Ni3AuInBi (P3m1) by PBEsol => average DOS within approximately ±0.2 eV of the Fermi level 0.444 states/eV per atom, G_VRH 30.90 GPa, Young's modulus E in the Hill approximation 86.37 GPa, C11 193.9 GPa, C12 126.2 GPa, C13 101.7 GPa
Hf2SnSe5Te (Cm), sheet, 2 layers by HSE06+D3 => calculated energy gap 0.35 eV
Nb5Te4 (110) (I4/m, no. 87), 7.3 Å film by r2SCAN => E_surf 0.43 J/m^2
WMoS3Te (R3m, no. 160), neutral V_Te, 54-atom cell by r²SCAN+D3(BJ)-ATM => calculated max. energy gap near EF 0.518 eV, calculated gap between the highest occupied and lowest unoccupied levels 0.518 eV
Pt3Ag (11-20) (R-3m, no. 166), 6.9 Å film by HISS => average DOS within approximately ±0.2 eV of the Fermi level 0.395 states/eV per atom
Pb2SeTe (Pmmn), (100) surface, 8.8 Å film by HSE12 => EA 3.53 eV
AsPN2F4 (Cm, no. 8) by rVV10 => G_VRH 7.25 GPa, Young's modulus E in the Hill approximation 19.10 GPa, highest zone-center phonon frequency of the computed cell 1130 cm⁻¹, mixing energy relative to PNF2 and AsNF2 in the Cmc21 structure 10.97 meV per atom, VRH Poisson's ratio 0.317
CuSbF6 (P-31c), Mg substituting for Cu, 1 in 6 by HSE06 => average DOS within approximately ±0.4 eV of the Fermi level 0.062 states/eV per atom
SnGeIn4Se8 (R3m, no. 160), neutral Ge_Se (next to 3 In and 1 Sn), 28-atom cell by LDA => average DOS within approximately ±0.4 eV of the Fermi level 0.210 states/eV per atom
CrHfCN (Cm, no. 8), neutral V_N, 32-atom cell by PBEsol+DMFT => max. long-lived d moment (PM state) 2.599 μB, highest instantaneous on-site magnetic moment of the d electrons 2.949 μB
Sr2MgSn (Fm-3m), (110) surface, 17.0 Å film by r²SCAN+D3(BJ)-ATM => calculated energy gap 0.00 eV
K2MgSnTe4 (100) (I-42m, no. 121), 4.3 Å film by PBEsol => ionisation energy 5.51 eV
MoNi2Si2 (P4/mbm, no. 127), Sb_Si, 1 in 12 by LDA => average DOS within approximately ±0.4 eV of the Fermi level 0.322 states/eV per atom
La2NiTiO6 (P21/c), (010) surface, 11.1 Å film by optPBE-vdW (remark: doubtful) => net magnetization 0.00 Bohr magnetons per atom
Sr2AuP (R3m, no. 160) by HSE06 => C44 12.93 GPa, VRH Poisson's ratio 0.279, polycrystalline longitudinal elastic wave velocity vl 3.138 km s⁻¹, isotropic aggregate VS 1.739 km s⁻¹, elastic Debye temperature θD 180.8 K
Hf2TaS4Se2 (P-1, no. 2), Sb_Se, 1 in 8 by BEEF-vdW (remark: doubtful: it includes the strain energy of another functional's geometry) => ΔE_sub 2.32 eV